Calculated properties

RuRh2Co2 [P3m1] by optB88-vdW -> electronic DOS in a window of about ±0.4 eV centered on the Fermi energy 1.335 states/eV per atom, degree of spin polarisation around E_F -8.73 %, largest atomic spin magnetic moment 1.692 μ_B
monoclinic potassium bromide (KBr2) [C2/m], (010) face, film thickness 4.9 Å by vdW-DF-cx -> VBM depth below vacuum 6.11 eV
Y2Cu2O5 [C2/m], (010) surface, 7.8 Å film by r2SCAN -> EA 4.26 eV
tetragonal Mn3FeNi2 intermetallic [P4/mmm] by r2SCAN (remark: doubtful: it relaxed to a cell whose proportions differ from the given one's by over 8%) -> lowest zone-center optical phonon frequency (negative if imaginary) 143.3 cm-1
rhombohedral V3Mo3Sn2 intermetallic [R32], Mo_{Sn}^0, 32-atom host supercell by r2SCAN -> average nearest-neighbor outward relaxation at the defect site -0.045 angstrom, largest atomic shift in the host crystal 0.080 angstrom
hexagonal potassium hafnium chloride (KHfCl3) [P63/mmc] by PBEsol (remark: doubtful) -> electronic DOS in a window of about ±0.4 eV centered on the Fermi energy 0.346 states/eV per atom
tetragonal ordered Mg3In0.75Ga0.25 [P4/mmm], In_{Mg}^0 (site 3 of 5), 32-atom cell, chemical potentials of the pure elements by PBEsol -> ΔE_f -0.05 eV
orthorhombic Pt2Al intermetallic [Pnma], (100) face, film thickness 10.8 Å by MEAM (force field) -> surface energy σ 1.93 J/m^2